r2SCAN gives Tl₃PO₄ in P6₃ (remark: signs depend on the cell's orientation) a Pockels coefficient r33 of 8.58 pm/V, a Pockels coefficient r51 of -1.20 pm/V, a Pockels coefficient r13 of -0.43 pm/V and a Pockels coefficient r41 of -0.23 pm/V.
r2SCAN with spin–orbit coupling gives n-type carriers in ZnCdTeSe in R3m a thermopower S with 1e+18 carriers/cm³ at 600 K of -308 μV/K, a thermopower S with 1e+19 carriers/cm³ at 600 K of -136 μV/K and a thermopower S with 1e+20 carriers/cm³ at 600 K of -44 μV/K.
r2SCAN predicts that GaIrS in Pmn21 (remark: signs depend on the cell's orientation) has a piezoelectric coefficient e15 of -0.15 C/m2, a piezoelectric coefficient e24 of 0.24 C/m2, a piezoelectric coefficient e31 of 0.13 C/m2, a piezoelectric coefficient e32 of 0.35 C/m2 and a piezoelectric coefficient e33 of 0.38 C/m2.
r2SCAN gives CuTe₂ in Pa3̄ a vibrational contribution to the free energy at 50 K of 16 meV/atom, a vibrational contribution to the free energy at 100 K of 9 meV/atom, a vibrational contribution to the free energy at 200 K of -22 meV/atom, a vibrational contribution to the free energy at 298 K of -64 meV/atom, a vibrational contribution to the free energy at 600 K of -239 meV/atom and a vibrational contribution to the free energy at 1000 K of -531 meV/atom.
r2SCAN predicts that Cu2MnSiS4 in I-42m (at 300 K) has a lattice thermal conductivity (k_L) of 5.5 W/mK, a phonon thermal conductivity of the isotopically pure crystal of 5.6 W/mK, a lattice contribution to the thermal conductivity with 100 nm grains of 2.6 W/mK, a lattice thermal diffusivity α_L of 2.8 mm²/s, a constant-volume volumetric heat capacity ρc_v of 1.98 MJ/(m³ K) and a heat-capacity-weighted mean anharmonic linewidth relative to frequency (%) of 2.7.
r2SCAN+rVV10 gives CuBiSrSe₃ in P2₁/m (at 300 kelvin) a median MFP of heat-carrying phonons of 19 nm, a median v_g of heat-carrying phonons of 1.7 km/s and a median lifetime of heat-carrying phonons of 10 ps.
r2SCAN predicts that MgZn2F6 in P-31m has a square root of the c-axis mean-square displacement (MSD) of Mg at 298 K of 0.078 Å, a u_rms of Mg perpendicular to c at 298 K of 0.081 Å, a square root of the c-axis mean-square displacement (MSD) of Zn at 298 K of 0.099 Å, a u_rms of Zn perpendicular to c at 298 K of 0.079 Å, a square root of the c-axis mean-square displacement (MSD) of F at 298 K of 0.098 Å and a u_rms of F perpendicular to c at 298 K of 0.094 Å.
r2SCAN gives MoPt2-type Ni₂V a Fermi velocity v_F (rms) of 0.39 ×10⁶ m/s, an ω_log of 23 meV, an α²F(ω)/ω-weighted RMS phonon energy of 26 meV, an Eliashberg function moment 2∫ω α²F(ω) dω of 250 meV², a median phonon energy weighted by α²F(ω)/ω of 25 meV and a high-energy cut-off of the phonon spectrum of 44 meV.